At the r²SCAN level, the 12 O atoms (those within 4 Å of the defect) at interstitial H (charge -1; as H on metal; nearest metals In at 1.8 Å, In at 1.9 Å, Ga at 3.1 Å, Ga at 3.2 Å and Zn at 3.4 Å) in amorphous InGaZnO4 (remark: not checked against measurements; a learned potential made the glass; usually not the lowest form at this charge; includes a lasting rearrangement of the glass; without the cell's charged background, about 0.2 eV higher per unit of positive charge) shows an initial-state contribution to the mean oxygen 1s binding-energy shift from the same atoms in the absence of the defect of -0.04 eV.
According to HISS, amorphous In-Zn-O (In:Zn = 1:3) containing one interstitial O2 molecule (at a site beside a void where it rests at charge 0 as a triplet O2 molecule, with O bonded to no metal, and O bonded to no metal) (remark: a learned potential made the glass; not checked against measurements, and a related check on crystals missed; one site in one model) has a charge-state transition level (0/2-) under the CBM of 0.76 eV, a charge-state transition level (0/1-) under the CBM of 0.74 eV and a charge-state transition level (1-/2-) under the CBM of 0.77 eV.
At the r²SCAN level, an O atom (bonded to 1 Al at 1.85 Å and 2 Hf at 2.03 to 2.73 Å; 2.0 Å into the amorphous HfO2 from the electrode's outer plane) in a stack of Ti3AlC(001)/a-HfO2/Ti3AlC(001) MIM structure (remark: one small model of the interface; the stack's own moments are left out) shows an O Bader charge (ground state) of -1.54 e and a change in the atom's electron count on creating its core hole, for bands within about 1 eV of the Fermi level of -0.01.
At the transition-state theory with Eckart tunneling on r²SCAN-D4//ωB97X-D3(BJ) level, the reaction of HfCl4 with SiH2Cl2 to form Hf(SiHCl2)Cl3 and HCl in the gas phase (remark: not checked against measurements) shows a log₁₀ of the rate coefficient in cm³ molecule⁻¹ s⁻¹ at 100 °C in the high-pressure limit of -40.2, a log₁₀ of the rate coefficient in cm³ molecule⁻¹ s⁻¹ at 200 °C in the high-pressure limit of -34.7, a log₁₀ of the rate coefficient in cm³ molecule⁻¹ s⁻¹ at 300 °C in the high-pressure limit of -31.1 and a log₁₀ of the rate coefficient in cm³ molecule⁻¹ s⁻¹ at 400 °C in the high-pressure limit of -28.5.
At the optB88-vdW//rev-vdW-DF2 level, AlH2(acac) on Al/Ni-terminated NiAl(110) (acac: acetylacetonate) (remark: the same calculation in rev-vdW-DF2 missed its lab check on binding energies) shows a G_ads (harmonic), 10 Pa, 200 °C of -0.46 eV, a G_ads (harmonic), 10 Pa, 300 °C of -0.18 eV and a G_ads (harmonic), 10 Pa, 400 °C of 0.09 eV.
At the GGA-PBEsol level, Cl on Si's site in PtSi [Pnma] (remark: the crystal distorts easily, so it may depend on the cell) shows an Ω_rel (supercell size: 192 sites) of 9.3 Å3, a nearest defect atom–Pt distance of 2.51 Å, a distance of the Cl defect atom from the centre of its site of 0.51 Å and a Bader charge of the Cl defect atom of -0.41 e.
At the GGA-PBEsol level, polar orthorhombic (Pca21) HfO2 with Mg on 3.12% of the cation sites and compensating vacancies on 1.56% of the O sites ((001) film at +2% biaxial strain, one quasi-random Hf31MgO63 cell) (remark: not checked against measurements) shows a tr(ε^S)/3 (static, relative) of 24.5, an out-of-plane static dielectric constant at fixed strain of 24.7, an average high-frequency dielectric constant ε_∞ of 5.04, a static dielectric constant for E ∥ a (long axis), clamped cell of 21.1, a b-axis static k value at fixed strain of 27.8 and an ε_33^S (static, polar axis c) of 24.7.
According to rev-vdW-DF2, the reaction Ru(C6H6)(chd)* → Ru(chd)* + C6H6* on Ru(0001) (chd: 1,3-cyclohexadiene) (remark: this method missed its lab check; the path may rise further; only an estimate, as no saddle converged) has an energy barrier for the surface reaction from the adsorbed initial state of 1.13 eV and a saddle-point energy with respect to the gaseous reactant of -0.63 eV.
At the HSE06 ΔSCF on r²SCAN geometries level, Si_Zr in monoclinic zirconium(IV) oxide [P2_1/c, No. 14] (charge 0, atom: O with 1 Si at 1.64 Å and 2 Zr at 2.18 to 2.23 Å, 1.6 Å from the defect) (remark: such values missed their lab check) shows an oxygen 1s core-electron binding energy minus its value at the same site in the defect-free lattice of 1.07 eV and an O 1s core-level binding energy shift relative to the average over O sites in the perfect crystal of 0.82 eV.
According to transition-state theory on optB88-vdW//r²SCAN+rVV10, the reaction Ru(dmbd)(CO)3 → Ru(dmbd)(CO)2* + CO* (Ru(dmbd)(CO)3 = tricarbonyl(2,3-dimethylbutadiene)ruthenium) at a full inhibitor layer of acetic acid (bound by AcOH → C2H3O2* + ½ H2; 6.7 per nm²) on bare Cu(111) (1.48 nm² cell, gas at 10 Pa) (remark: not checked against measurements; a higher saddle may lie on the way; a product has no bond to the surface, and might desorb; a surface atom is drawn up, over an unknown barrier; from a constrained structure, not a true saddle; the product can fall back, so it assumes a further step that takes 1 s; with estimated vibrations) has a log10(r_net / s⁻¹) per site at 150 °C, competing reactions neglected of -32.2, a log10(r_net / s⁻¹) per site at 250 °C, competing reactions neglected of -29.2 and a log10(r_net / s⁻¹) per site at 350 °C, competing reactions neglected of -27.2.
At the ωB97M-V/SMD//B3LYP-D4 level, the aqueous reaction Zn(OH)(H2O)2-OZn(OH)(H2O)2 + H3PO4 (Zn-O scission, cluster model of In, Ga, Zn or Sn oxide, e.g. IGZO, ITO) (3 further explicit waters, etchant at 1 mol/L, a path on which the metal first binds the new group) (remark: this method missed its lab check; in ωB97M-V/SMD it lies below a neighboring minimum, so is no barrier from that side; includes the metal's uptake of water; the metal may hold too few waters; forms with a further bridge, which can be much lower, were left out) shows a ΔG‡(TS1) vs. separated reactants (Zn–O formation, 25 °C) of -57.6 kJ/mol.
According to r²SCAN+rVV10, α-PbO2-type TiO2 with 1 Mg for Ti and 2 Sb for Ti in 8 formula units (lowest arrangement found, stress-free, space group C2) (remark: not checked against measurements; the α-PbO2-type cell's phonons weren't tested) has a smallest of the lattice parameters a, b and c of 4.573 Å, a median of the lattice constants a, b and c of 4.969 Å, a max(a, b, c) of 5.559 Å, a cell volume per formula unit of 31.58 Å3 and a largest atomic shift from an ideal position of 0.14 Å.